First-principles data

Calculations on surface-bound BO on silicon-terminated NiSi₂(111) with rev-vdW-DF2 yield a Bader charge on the adsorbate (net) of -1.03 e, a work-function difference between the surface with and without the adsorbate, one adsorbate per 1.15 nm² of 0.25 eV and a wavenumber of the stiffest harmonic adsorbate mode of 1057 cm-1.
With r²SCAN+rVV10, we obtain for AlMe3 adsorbed on chlorinated monoclinic HfO2(-111), with 2.3 terminal Cl and 6.9 bridging Cl per nm² (coverage 0.76 per nm², intact) a Bader charge on the adsorbate (net, positive for electron loss) of 0.01 e and an adsorbate-induced shift of the vacuum level of 0.45 eV.
With r²SCAN+rVV10, we obtain for AlF₃ on the (101) face of low-cristobalite SiO₂ bearing 4.9 single silanol groups per nm² (coverage 0.61 per nm², intact) a Bader charge on the adsorbate (net, positive for electron loss) of -0.01 e and an adsorbate-induced shift of the vacuum level of 0.51 eV.
Calculations on O-precovered Ir(111) (9.7 O per nm²) with adsorbed H₂O (1.03 nm² cell) with rev-vdW-DF2 (remark: the layer rearranges into a higher form than its reference, and a lower one may exist; the search may have missed a lower arrangement of the layer) yield a Bader charge on the adsorbate (net) of 0.14 e, a ΔWF on adsorption of -0.59 eV and a wavenumber of the stiffest harmonic adsorbate mode of 3605 cm-1.
With r²SCAN+rVV10, we obtain for CHF₃ on clean C54-TiSi₂(001) (coverage 0.64 per nm², intact) (remark: the thin slab distorts; the surface is metastable, as it has a lower form) a Bader charge on the adsorbate (net, positive for electron loss) of -0.05 e and an adsorbate-induced work-function shift, Δφ of -0.09 eV.
With rev-vdW-DF2, we obtain for Ta(NH)Br₂ adsorbed on the nitrogen-terminated (10-11) face of epsilon-phase TaN a Bader charge on the adsorbate (net) of -0.58 e, a work-function difference between the surface with and without the adsorbate, one adsorbate per 1.12 nm² of -0.07 eV and a wavenumber of the stiffest harmonic adsorbate mode of 3291 cm-1.
Calculations on Cr(CO)6 adsorbed on fluorinated α-Al2O3(0001), with 15.3 bridging F per nm² (coverage 0.73 per nm², intact) with r²SCAN+rVV10 yield a Bader charge on the adsorbate (net, positive for electron loss) of 0.01 e and an adsorbate-induced shift of the vacuum level of -0.06 eV.
With r²SCAN+rVV10, we obtain for TiCl₄ over a complete fcc-hollow H adlayer on Ru(0001) (coverage 0.99 per nm², intact) a Bader charge on the adsorbate (net, positive for electron loss) of -0.04 e and an adsorbate-induced work-function shift, Δφ of 0.01 eV.
With rev-vdW-DF2, we obtain for SiFCH3 adsorbed on Mo(110) a Bader charge on the adsorbate (net) of -0.36 e, a work-function difference between the surface with and without the adsorbate, one adsorbate per 1.12 nm² of 0.05 eV and a wavenumber of the stiffest harmonic adsorbate mode of 3017 cm-1.
Calculations on Al(acac)(CH₃)/Rh(211) (acac: acetylacetonate) with rev-vdW-DF2 yield a Bader charge on the adsorbate (net) of 0.61 e, a work-function difference between the surface with and without the adsorbate, one adsorbate per 1.07 nm² of -0.94 eV and a wavenumber of the stiffest harmonic adsorbate mode of 3062 cm-1.
Calculations on AlCl₃ on fluorinated monoclinic ZrO₂(001) with F_br at 7.5 nm⁻² (coverage 0.93 per nm², intact) with r²SCAN+rVV10 yield a Bader charge on the adsorbate (net, positive for electron loss) of 0.12 e and an adsorbate-induced shift of the vacuum level of 0.68 eV.
Calculations on surface-bound SiICH₃ on silicon-terminated Mo₃Si(110) with rev-vdW-DF2 yield a Bader charge on the adsorbate (net) of -0.11 e, a work-function difference between the surface with and without the adsorbate, one adsorbate per 1.35 nm² of -0.24 eV and a wavenumber of the stiffest harmonic adsorbate mode of 3038 cm-1.
Calculations on cyclo[CCHCHCHCH]/HfSi(210) (Si termination, b < c < a) with rev-vdW-DF2 yield a Bader charge on the adsorbate (net) of -1.30 e, a work-function difference between the surface with and without the adsorbate, one adsorbate per 1.07 nm² of -0.28 eV and a wavenumber of the stiffest harmonic adsorbate mode of 3143 cm-1.
With r²SCAN+rVV10, we obtain for Co(CO)₃(NO) adsorbed on the clean TiN(100) surface (coverage 0.86 per nm², intact) (remark: partly dissociated, with a bond stretched by over 18%) a Bader charge on the adsorbate (net, positive for electron loss) of -1.90 e and an adsorbate-induced work-function shift, Δφ of 1.74 eV.
Calculations on BCl₃/bixbyite-In₂O₃(111) (clean surface) (coverage 0.56 per nm², intact) with r²SCAN+rVV10 (remark: at best metastable, as a reacted form is lower in r2SCAN+rVV10) yield a Bader charge on the adsorbate (net, positive for electron loss) of 0.12 e and an adsorbate-induced shift of the vacuum level of 0.37 eV.
With rev-vdW-DF2, we obtain for PO on Al/Co-terminated CoAl(110) a Bader charge on the adsorbate (net) of -0.54 e, a work-function difference between the surface with and without the adsorbate, one adsorbate per 0.91 nm² of 0.74 eV and a wavenumber of the stiffest harmonic adsorbate mode of 1195 cm-1.
With rev-vdW-DF2, we obtain for the Al(N(CH₃)₂)Cl adspecies on (110)-oriented NiAl ending in a mixed Al/Ni layer a Bader charge on the adsorbate (net) of 0.20 e, a work-function difference between the surface with and without the adsorbate, one adsorbate per 0.94 nm² of -0.23 eV and a wavenumber of the stiffest harmonic adsorbate mode of 2979 cm-1.
Calculations on NH₃ on InP(100) (2×2) with P dimers each bearing a single H (coverage 0.72 per nm², intact) with r²SCAN+rVV10 yield a Bader charge on the adsorbate (net, positive for electron loss) of 0.05 e and an adsorbate-induced shift of the vacuum level of -0.38 eV.
Calculations on Ru(EtCp)2 adsorbed on AlN(0001), with NH2 on three in four of the top Al atoms and NH3 on the rest (coverage 1.00 per nm², intact) with r²SCAN+rVV10 (remark: the slab has an unscreened polarization field) yield a Bader charge on the adsorbate (net, positive for electron loss) of -0.02 e and an adsorbate-induced shift of the vacuum level of -0.08 eV.
With r²SCAN+rVV10, we obtain for pyridine adsorbed on 4H-SiC(0001), with one OH on each top Si atom (coverage 1.02 per nm², intact) (remark: an idealized termination) a Bader charge on the adsorbate (net, positive for electron loss) of 0.06 e and an adsorbate-induced shift of the vacuum level of -0.69 eV.
With rev-vdW-DF2, we obtain for SiH₃ on the Si-terminated IrSi(011) surface (axes b < a < c) (remark: some starts fell apart, so it may be short-lived) a Bader charge on the adsorbate (net) of 0.49 e, a work-function difference between the surface with and without the adsorbate, one adsorbate per 1.57 nm² of -0.12 eV and a wavenumber of the stiffest harmonic adsorbate mode of 2139 cm-1.
Calculations on HfBr₂ on Hf/N-terminated HfN(100) with rev-vdW-DF2 yield a Bader charge on the adsorbate (net) of -0.34 e, a work-function difference between the surface with and without the adsorbate, one adsorbate per 1.03 nm² of 0.52 eV and a wavenumber of the stiffest harmonic adsorbate mode of 212 cm-1.
Calculations on IrH(PF₃)₂ on Al/Ir-terminated IrAl(110) with rev-vdW-DF2 yield a Bader charge on the adsorbate (net) of -0.54 e, a work-function difference between the surface with and without the adsorbate, one adsorbate per 1.02 nm² of 0.19 eV and a wavenumber of the stiffest harmonic adsorbate mode of 1601 cm-1.
Calculations on Al(C2H5)3Cl adsorbed on Al/Rh-terminated RhAl(110) with rev-vdW-DF2 yield a Bader charge on the adsorbate (net) of -0.33 e, a work-function difference between the surface with and without the adsorbate, one adsorbate per 1.01 nm² of -0.54 eV and a wavenumber of the stiffest harmonic adsorbate mode of 2991 cm-1.